First-principles data

formula & space group & system & experiment & theory & result \\
\hline
Tl2YScTe4 & R-3m & - & - & r²SCAN+rVV10 & density 6.71 g/cm^3; energy above the convex hull of competing phases 6 meV atom⁻¹; cohesive energy (E_coh) 4.07 eV atom⁻¹ \\
Mo3 O24 Se1 Tl8 & P1 & - & - & DFT (r2SCAN) & density 8.33 g/cm^3; energy above the convex hull of competing phases 16 meV atom⁻¹; cohesive energy (E_coh) 4.09 eV atom⁻¹ \\
thorium monosulfide (ThS) & Fm3̄m & - & density = 9.56 g/cm³ (given as specific gravity), cohesive energy = 6.55 eV per atom (heat of atomization) & r²SCAN+rVV10 & density 9.45 g/cm^3; energy above the convex hull of competing phases -147 meV atom⁻¹; cohesive energy (E_coh) 6.79 eV atom⁻¹; electronic DOS g(EF) 0.62 per eV per atom \\
ordered Mg₀.₉₃₇₅Zn₀.₀₆₂₅O & F4̄3m & - & - & r²SCAN0 & density 3.87 g/cm^3; energy above the convex hull of competing phases 726 meV atom⁻¹ \\
CaLuYO4 & Pnma & - & - & DFT (r2SCAN) & density 6.47 g/cm^3; energy above the convex hull of competing phases 41 meV atom⁻¹; cohesive energy (E_coh) 6.77 eV atom⁻¹ \\
F2 La2 Li1 Lu1 O8 Si2 & P1̄ & - & - & DFT (r2SCAN) & density 5.45 g/cm^3; energy above the convex hull of competing phases 27 meV atom⁻¹; cohesive energy (E_coh) 6.53 eV atom⁻¹ \\
Ca3LaAsTe2Se & R3m & - & - & r²SCAN+rVV10 & density 4.65 g/cm^3; energy above the convex hull of competing phases 43 meV atom⁻¹; cohesive energy (E_coh) 4.67 eV atom⁻¹ \\
scandium diboride (ScB₂) & I4₁/amd & - & ScB2 (hexagonal, P6/mmm): density = 3.67 g/cm³ (theoretical density) & DFT (r2SCAN) & density 3.68 g/cm^3; energy above the convex hull of competing phases 121 meV atom⁻¹; cohesive energy (E_coh) 6.25 eV atom⁻¹; electronic DOS g(EF) 0.30 per eV per atom \\
SrNi2B2C & I4/mmm & - & - & DFT (r2SCAN) & density 5.72 g/cm^3; energy above the convex hull of competing phases 82 meV atom⁻¹; cohesive energy (E_coh) 5.46 eV atom⁻¹; electronic DOS g(EF) 0.32 per eV per atom \\
Hf1 O48 Sr23 Te7 Th1 & P1̄ & - & - & r²SCANh & density 5.70 g/cm^3; energy above the convex hull of competing phases 49 meV atom⁻¹ \\
Cu31S16 & P1 & - & Cu31S16 (djurleite, P21/c): density = 5.73 g/cm³ (X-ray density, powder XRD refinement) & DFT (r2SCAN) & density 5.93 g/cm^3; energy above the convex hull of competing phases 30 meV atom⁻¹; cohesive energy (E_coh) 3.77 eV atom⁻¹; electronic DOS g(EF) 0.30 per eV per atom \\
Al1 Ge2 & I4₁/amd & - & - & DFT (r2SCAN) & density 4.06 g/cm^3; energy above the convex hull of competing phases 126 meV atom⁻¹; cohesive energy (E_coh) 3.66 eV atom⁻¹; electronic DOS g(EF) 0.27 per eV per atom \\
Fe1 O6 Si2 V1 & Pbcn & - & - & r²SCAN+U & density 3.81 g/cm^3 \\
Cd2 Ga1 O14 Ta3 Tl2 & C2/m & - & - & r²SCAN+rVV10 & density 9.01 g/cm^3; energy above the convex hull of competing phases 23 meV atom⁻¹; cohesive energy (E_coh) 5.61 eV atom⁻¹ \\
Ca4 H12 Rh3 & Im3̄m & - & - & DFT (r2SCAN) & density 4.18 g/cm^3; energy above the convex hull of competing phases -22 meV atom⁻¹; cohesive energy (E_coh) 3.45 eV atom⁻¹; electronic DOS g(EF) 0.13 per eV per atom \\
Mg1 P4 Si1 Tl2 & I4̄2m & - & - & DFT (r2SCAN) & density 5.06 g/cm^3; energy above the convex hull of competing phases 112 meV atom⁻¹; cohesive energy (E_coh) 3.19 eV atom⁻¹ \\
Mg7Nb18O36 & Pm & - & - & DFT (PBEsol) & density 5.70 g/cm^3; energy above the convex hull of competing phases 55 meV atom⁻¹; electronic DOS g(EF) 0.18 per eV per atom \\
rhombohedral molybdenum diboride & - & - & density = 7.12 g/cm³ (rhomb); MoB2 (phase not stated): cohesive energy = 446.1 kcal/mol (derived from formation enthalpy at 298 K) & DFT (r2SCAN) & density 7.13 g/cm^3; energy above the convex hull of competing phases -50 meV atom⁻¹; cohesive energy (E_coh) 6.43 eV atom⁻¹; electronic DOS g(EF) 0.31 per eV per atom \\
Gd7 O32 Ta8 Ti1 & C2 & - & - & DFT (r2SCAN) & density 8.57 g/cm^3; energy above the convex hull of competing phases 19 meV atom⁻¹; cohesive energy (E_coh) 7.35 eV atom⁻¹ \\
Ca1 Mg2 N6 Zr3 & R3m & - & - & DFT (r2SCAN) & density 4.77 g/cm^3; energy above the convex hull of competing phases 88 meV atom⁻¹; cohesive energy (E_coh) 5.85 eV atom⁻¹ \\
Pd6 Rh2 Te1 Zn6 & P4mm & - & - & DFT (r2SCAN) & density 10.10 g/cm^3; cohesive energy (E_coh) 3.59 eV atom⁻¹; electronic DOS g(EF) 0.23 per eV per atom \\
ordered AgAlTe₁.₅Se₀.₅ & C2 & - & - & r²SCAN+rVV10 & density 5.30 g/cm^3; energy above the convex hull of competing phases 15 meV atom⁻¹; cohesive energy (E_coh) 3.47 eV atom⁻¹ \\
NbGe2 & I4/mmm & no spin & NbGe2 (CrSi2 type, P6222): density = 8.295 g/cm³ (X-ray density) & DFT (r2SCAN) & density 8.10 g/cm^3; cohesive energy (E_coh) 4.96 eV atom⁻¹; electronic DOS g(EF) 0.288 per eV per atom \\
Ga2 N1 Sc6 & Fm3̄m & - & - & DFT (r2SCAN) & density 4.16 g/cm^3; energy above the convex hull of competing phases 67 meV atom⁻¹; cohesive energy (E_coh) 4.68 eV atom⁻¹; electronic DOS g(EF) 0.88 per eV per atom \\